Calculated properties

Formula; Space group; Case; Method; Remark; Result
β-Si₃N₄(0001) with F and NH coverages of 6.0 and 6.0 nm⁻²; -; recoil ejection of SiF from the surface, kick 50° from the outward normal at a random open azimuth to the group SiF as a whole, which has 3 Si-N bonds to the surface and whose Si lies 1.28 Å below the highest atom, 1.50 nm² cell at 0 K, one trajectory after a recoil of 27.73 eV; r²SCAN molecular dynamics; -; "greatest force pulling the SiF back 5.98 eV/Å; rise of the SiF at the greatest force 0.86 Å; angle of its flight from the normal (as the SiF comes clear) 61 degrees; kinetic energy of its lateral motion (as the SiF comes clear) 4.95 eV; kinetic energy of its rotation and vibration (as the SiF comes clear) 1.25 eV; kinetic energy of the slab (as the SiF comes clear) 3.75 eV"
interstitial hydrogen in amorphous indium tin oxide (In:Sn = 5:1); -; realization no. 5 of the 155-atom cell, electron chemical potential at the CBM, atomic reference ½H₂; HSE06 (relaxed in HSE06); "a learned potential made the glass; the activation energy is too high, to judge by measurements on In-Ga-Zn oxides"; lowest formation energy plus long-range migration barrier (charge +1) -0.25 eV
amorphous InGaZnO4 with 6.9 OH per nm²; -; "band of the bend of OH bonded to Ga and W (the higher in wavenumber of 2 such; one mode per cell) at the reacting site after the step O-H* + WF6 → O-WF5* + HF, 1.2 nm² cell"; rev-vdW-DF2; "not checked against measurements; one small patch, and a learned potential made the glass; the product may have lower forms"; infrared intensity (per cell, field normal to the surface) 15 km/mol
α-cristobalite SiO2(101) with 4.9 single silanols per nm²; -; "band of the O-H stretch of hydrogen-bonded OH bonded to Si (the lower in wavenumber of 2 such; one mode per cell) at the reacting site after the step O-Hf(C5H5)(NMe2)2* → O-HfH(C5H5)(NMe2)* + MeN=CH2 (earlier: HfCp(NMe2)3 binds at O-H and loses NMe2 as HNMe2), 1.6 nm² cell"; GGA-PBEsol; the product may have lower forms; mean length of the stretching bonds 0.992 Å
O3 adsorbed on Rh(211) precovered with 1.7 (EtCp) per nm²; -; 1.78 nm² cell; r²SCAN+rVV10//rev-vdW-DF2; "the same calculation in rev-vdW-DF2 missed its lab check on clean surfaces; the energy of spin polarization is rev-vdW-DF2's; includes a transfer of charge that depends on the cell, and is probably overstated; an adsorbed state may be short-lived; only a state on top of the layer, and a chemisorbed one may have been missed; it may split as it lands; the slab's lower magnetic state isn't used"; adsorption energy (negative if bound) -0.85 eV
cubic BN (F-43m) with Cd on 3.12% of the B sites (2.7×10²¹ cm⁻³); -; periodic array of neutral dopants, at the undoped r2SCAN lattice, no spin-orbit coupling; LAK on r²SCAN geometries; not checked against measurements; "shift of the conduction band edge on doping (aligned at the host's cores) 0.128 eV; spectral weight kept by the conduction band edge 92 %; share of the conduction band edge on Cd 6.0 %; spin splitting of the conduction band edge (minority minus majority) 0.006 eV"
wurtzite GaN; P63mc; B on Ga's site next to Be on Ga's site, charge 0, spin 1/2, about Cs symmetry, nucleus: N with 1 B at 1.67 Å and 3 Ga at 1.98 to 2.00 Å, 2.51 Å from the atom with the most spin; HSE; -; "isotropic ¹⁴N hyperfine coupling a 17.2 MHz; axial ¹⁴N hyperfine coupling b (A∥ = a + 2b) 4.57 MHz; quadrupole coupling eQVzz/h of ¹⁴N 1.05 MHz; field-gradient asymmetry η 0.40; net spin on the atom (in its Voronoi cell) 0.086 electrons; net s spin on the atom (in its PAW sphere) 0.007 electrons"
bixbyite In₂O₃; Ia3̄; C-Mo pair (C_O–Mo_In), most stable geometry for each charge state; r²SCAN; not checked against measurements; "relaxation volume (charge +1, Fermi level at the valence band top) -1.5 Å³; relaxation volume (charge +1, Fermi level at the conduction band bottom) 3.9 Å³; slope of the formation energy with tensile biaxial strain in the (001) plane (charge +1, Fermi level at the valence band top, minimum over orientations) 12 meV/%; slope of the formation energy with tensile biaxial strain in the (001) plane (charge +1, Fermi level at the valence band top, maximum over orientations) 21 meV/%; slope of the formation energy with tensile strain under uniaxial stress along [110] (charge +1, Fermi level at the valence band top, minimum over orientations) -19 meV/%; slope of the formation energy with tensile strain under uniaxial stress along [110] (charge +1, Fermi level at the valence band top, maximum over orientations) 28 meV/%"
third intermediate in the aqueous cleavage of the Hf-N bond of Hf(OH)3-NHHf(OH)3 (a cluster model of the oxidised surface of a nitride of Hf) by H2O2 (keeping its O-O bond); -; "3 further explicit waters, etchant at 1 mol/L, a path on which the metal first binds the new group; at this point: with the bond whole and a new group other than water on the metal"; ωB97M-V/SMD//B3LYP-D4; -; "Hf-N Wiberg bond order (bond to the leaving group) 0.46; intrinsic atomic orbital charge on the central Hf 1.67 e; intrinsic atomic orbital charge on the leaving N -0.99 e"
4H-SiC; -; Sc-O pair (Sc_Si–Oᵢ), 4H polytype, charge -1, Cs symmetry, local vibrational mode: the 3rd highest of 3, in a phonon gap; RPBE at r²SCAN's lattice; its lab check passed, but had no case like this; harmonic wavenumber 644 cm-1
Si₂N₂O; Cmc2₁; B substituting for Si (B_Si), overall spin moment 1 μB when the defect charge is 0, 0 μB when it is -1; DD-r²SCAN; -; "mass-weighted displacement ΔQ between the charge states (0/-1) 1.18 amu^½ Å; largest displacement of an atom between the charge states (0/-1) 0.14 Å"
reaction Hf(CH3)2(Cp)* → Hf(CH3)2* + (Cp)* on Si-terminated HfSi(210) (axes b < c < a); -; -; r²SCAN+rVV10//rev-vdW-DF2; "the same calculation in rev-vdW-DF2 missed its lab check; DFT didn't follow the whole path"; activation barrier from the adsorbed reactant 1.57 eV